First-principles data

compound, case, functional, remark, result
gas-phase loss of THF from NbF₅(thf), thf: tetrahydrofuran, B2GP-PLYP-D3(BJ)//ωB97X-D3(BJ), not checked against measurements, D_0 1.25 eV
amorphous ternary oxide containing indium and zinc in a mole ratio of 2 to 1, "In atom (bonded to 5 O and 1 H; to 5 O without the defect; 1.82 Å from the defect) at interstitial H (charge -1; as H on metal; nearest metals In at 1.8 Å, In at 1.8 Å, In at 3.2 Å, In at 3.5 Å and In at 3.6 Å)", r2SCAN, "such values missed their lab check, which had only other elements; a learned potential made the glass; usually not the lowest form at this charge; includes a lasting rearrangement of the glass", ¹¹⁵In quadrupolar coupling constant C_Q 192 MHz; η_Q 0.68
zircon (ZrSiO₄), "fluorine at the oxygen position (F_{O}), charge 0, spin 1/2, about Cs symmetry, nucleus: Si with 4 O at 1.62 to 1.63 Å, 3.54 Å from the atom with the most spin", PBEsol on HSE06 geometries, this charge is never the stable one, Voronoi spin population of the atom 0.002 electrons
"4H-SiC(000-1), with one H on each top C atom", "etch step (*Si)2CH2 + H(g) → (*Si)CH3 + *Si• (H• breaking the C-Si back bond, from the C side; once the site has reacted with 1 H2), 0.98 nm² cell", HSE06-D3(BJ)//r2SCAN+rVV10, not checked against measurements; on the hexagonally stacked one of this polytype's two terraces, E_ads = E(surface + reactant) − E(surface) − E(reactant) -0.03 eV; reaction energy from separated reactants to product -1.50 eV